entrance complex for the Ir(CO)$_{3}$ + HCl abstraction channel of the gas-phase H + IrCl(CO)$_{3}$ reaction, spin doublet
functional: r2SCAN-D4//ωB97X-D3(BJ)
remark: not checked against measurements; strong spin-orbit coupling is left out
ΔH(298 K) relative to separated reactants: -163.7 kJ/mol

an intermediate of the gas-phase ligand exchange IrF6 + Al(C2H5)3 → Ir(C2H5)F5 + Al(C2H5)2F, quartet, whose only reacting bonds are the old Ir-F and the new Al-F
functional: PBE0-D3(BJ)//ωB97X-D3(BJ)
remark: not checked against measurements; strong spin-orbit coupling is left out
ΔH(298 K) relative to separated reactants: -299.2 kJ/mol

the product complex of the gas-phase reaction C6H5NH2 + Si(OCH3)(OSiH3)3 → Si(OH)(OSiH3)3 + C6H5NHCH3, singlet; second reactant: a molecular model of a methoxy group; surface modeled: silica
functional: PBE0-D3(BJ)//ωB97X-D3(BJ)
remark: not checked against measurements
ΔH(298 K) relative to separated reactants: -73.1 kJ/mol

association complex formed by IrCl(CO)$_{3}$ and AlH$_{3}$ in the gas phase before they exchange ligands to yield IrH(CO)$_{3}$ and AlH$_{2}$Cl, spin multiplicity 1
functional: PBE0-D3(BJ)//ωB97X-D3(BJ)
remark: not checked against measurements
ΔH(298 K) relative to separated reactants: -52.0 kJ/mol

reactant complex of the gas-phase oxidative addition Mo(CH2CHCH2)Cp(CO) + HI → MoH(CH2CHCH2)CpI(CO), spin multiplicity 1
functional: ωB97M-V//ωB97X-D3(BJ)
remark: not checked against measurements
ΔH(298 K) relative to separated reactants: -70.7 kJ/mol

YCl$_{3}$···SiH$_{3}$ pre-reaction complex for gas-phase abstraction leading to YCl$_{2}$ + SiH$_{3}$Cl, spin doublet
functional: PW6B95-D3(BJ)//ωB97X-D3(BJ)
remark: not checked against measurements
ΔH(298 K) relative to separated reactants: -43.4 kJ/mol

the product complex of the gas-phase silylation SiH3N(CH3)2 + SiHCl3 → SiH3SiCl3 + HN(CH3)2, singlet
functional: PBE0-D3(BJ)//ωB97X-D3(BJ)
remark: not checked against measurements
ΔH(298 K) relative to separated reactants: 3.1 kJ/mol

the reactant complex of the gas-phase ligand exchange MoOF4 + SiH3N(CH3)2 → MoO(N(CH3)2)F3 + SiH3F, singlet
functional: ωB97M-V//ωB97X-D3(BJ)
remark: not checked against measurements
ΔH(298 K) relative to separated reactants: -85.3 kJ/mol